At the r²SCAN level, H in an interstitial position (Hᵢ) in PrNi₄Ru (space group Cmmm) (remark: 4f moments left out) shows a total moment difference M_tot(host) − M_tot(host + one H atom) of 0.41 μB.